Computed values

non-polar orthorhombic (Pbcn) HfO2 with N on 3.12% of the anion sites and compensating vacancies on 1.56% of the O sites, clamped to the polar phase's (001) plane at -2% biaxial strain, in its own lowest orientation, Hf32O61N2 cell; HSE06 on r²SCAN+rVV10 geometries (remark: not checked against measurements); theoretical bandgap energy (counting any defect levels) 4.5 eV
scission of Si₃H₈* into SiH₃SiH₂* and SiH₃* on Si-terminated MoSi₂ (112) in its tetragonal form, precovered with 2.4 (CH₃)₃CN per nm², 1.65 nm² cell; RPBE//rev-vdW-DF2 (remark: not checked against measurements); reaction energy for separately adsorbed reactants and products 0.43 eV
amorphous indium-gallium oxide (3:1 In:Ga), O atom (bonded to 2 In and 1 Ga at 1.97 to 2.17 Å), defect-free, quenched sample 7; DFT (r2SCAN) (remark: such values missed their lab check; a learned potential made the glass); ¹⁷O NMR quadrupolar coupling parameter C_Q 4.63 MHz; EFG asymmetry parameter η 0.45
V_O + H near the interface of o-Hf₀.₅Zr₀.₅O₂(100) on amorphous SiO₂, 5.9 Å into the orthorhombic Hf0.5Zr0.5O2 from interface 1; DFT (r2SCAN) (remark: one site in one model; a metastable level in HSE06; the passivant doesn't stay bonded at the defect; its depth differs with its charge; the same calculation in HSE06 missed its lab check); E(+2/+1) − E_v, orthorhombic Hf₀.₅Zr₀.₅O₂ 0.41 eV
reaction Ru(dmbd)(CO)3(g) + 5/4 CH3OH(g) → Ru(s) + 5/4 dmbd(g) + 3/2 CO2(g) + 5/4 HCHO(g), dmbd: 2,3-dimethylbutadiene; CCSD(T) with measured sublimation enthalpies; reaction enthalpy at 298 K 0.61 eV
otherwise H-saturated Si(110) surface, band of the antisymmetric B-H stretch of BH2 bonded to two Ge (one mode per cell) at the reacting site after the step B2H6(g) → BH3* + BH3(g) (at two bonded surface atoms (bare Ge and bare Ge)), 1.3 nm² cell; DFT (PBEsol) (remark: the product may have lower forms); harmonic frequency ω 2591 cm⁻¹
gas-phase oxidative addition of H₂S to Ru(CO)₃ to form RuH(SH)(CO)₃; PW6B95-D3(BJ)//ωB97X-D3(BJ) (remark: the same calculation in ωB97M-V missed its lab check on transition metals' reaction enthalpies); ΔH_r(T = 298 K) -185.7 kJ mol⁻¹
Ir(cod)(Cp)* → Ir(cyclo[CCHCHCHCH])(cod)* + H* on Ir(111), cod: 1,5-cyclooctadiene; harmonic transition-state theory on optB88-vdW//rev-vdW-DF2 (remark: the same calculation in rev-vdW-DF2 missed its lab check on barriers; an adsorbate's ring lies on the surface, and has nearly left its metal; the barrier may be too low, as DFT didn't follow the whole path); log10(k_rev/s⁻¹) at 300 °C, per site at unit coverages -10.1
p(2×1)-O/Mo(110) (0.5 ML, threefold hollow), Si atom (in C8H21N2Si; bonded to H and 2 N, and to O of the surface) of reacted SiH2(NHtBu)2 (split into C8H21N2Si (on O) and H (on Mo)), coverage 0.55 per nm²; r²SCAN+rVV10 (remark: other products may be lower); r(Si-H) 1.47 Å; smallest bond length d(Si–N) 1.68 Å; Si-N bond length (max) 1.75 Å; Si–O bond length to the surface 1.68 Å; vertical distance above the highest heavy atom of the adsorbate-free surface 1.8 Å
additional Ir atom in phosphosilicate glass (PSG) containing one P atom for every eight Si atoms, mean over cells' lowest sites; PBEsol on r²SCAN geometries (remark: not checked against measurements; the glass is a bond-switching model); trap level E_t − E_v (+1/+2) 0.88 eV; trap level E_t − E_v (0/+1) 1.85 eV; trap level E_t − E_v (-1/0) 3.57 eV
a 5-atom Re cluster on bare GaN(10-10), lowest heaped or upright form; r²SCAN+rVV10; closest Re···Re contact within the cluster 2.26 Å; shortest distance to a surface N atom 1.94 Å; net atomic charge summed over the cluster, Bader method 1.01 e; Hirshfeld-partitioned net spin moment on the supported cluster 0.9 μB; cluster adhesion energy referenced to the unrelaxed gas-phase cluster in its supported shape (positive means bound) 10.80 eV
monoclinic ZrO2 (P21/c), Cr on Zr's site, charge +1, spin 1/2, about C1 symmetry, nucleus: Cr with 6 O at 1.62 to 2.28 Å, part of the defect and with the most spin; r²SCAN on HSE06 geometries (remark: transition-metal guests' couplings missed their lab check; the orbital term is left out, and may be large; in a test radical the isotropic part was over 25% off the all-electron value); b(⁵³Cr) (hyperfine convention A∥ = a_iso + 2b) 25.3 MHz
perovskite cell of 8 CaTiO₃ units with co-substitution of 4 Ca by La and 4 Ti by Sc, one quasi-random cell, stress-free, space group P1, pseudocubic axes a ≤ b ≤ c; PBEsol on r²SCAN+rVV10 geometries (remark: not checked against measurements); avg. Ti Born effective charge (BEC, aa component) 6.07 e; average Born effective charge of Ti along the b axis 5.89 e; average c-axis Born charge of titanium 5.99 e; avg. Sc Born effective charge (BEC, aa component) 4.31 e; average Born effective charge of Sc along the b axis 4.33 e; average c-axis Born charge of scandium 4.49 e
Al₂SiO₅ glass, reaction Al-O + H2 → Al-H + H-O of one molecule with one Al-O bond, at one 1.87 Å bond picked as typical, with the attacked Al bonded to 5 O, and the leaving O to 4 Al at angles of 84°, 123° and 138° to the bond; rev-vdW-DF2 on r²SCAN+rVV10 geometries (remark: not checked against measurements; a learned potential made the glass; the search is unsure in glasses with a metal); initial-state energy (molecule next to the bond) referenced to the free gas and the bare glass 0.31 eV
A-La₂O₃, point defect Mn_La, charge 0, spin 2, about C1 symmetry, nucleus: Mn with 4 O at 1.89 to 1.93 Å, part of the defect and with the most spin; r²SCAN on HSE06 geometries (remark: not checked against measurements); C_Q(⁵⁵Mn) 77.0 MHz
Ti₃SiC₂ (P6₃/mmc, #194), H bound to the Ti vacancy, the lowest of the inequivalent Ti sites; PBEsol on rescaled r²SCAN geometries (remark: not checked against measurements; the lone vacancy reconstructs, with one Si atom moved from its own site to a site of Ti); log10 of the vacancy concentration per host atom required to trap 50% of the H at 100 °C -15.3; log10 of the vacancy concentration per host atom required to trap 50% of the H at 400 °C -8.4; log10 of the vacancy concentration per host atom required to trap 50% of the H at 800 °C -5.1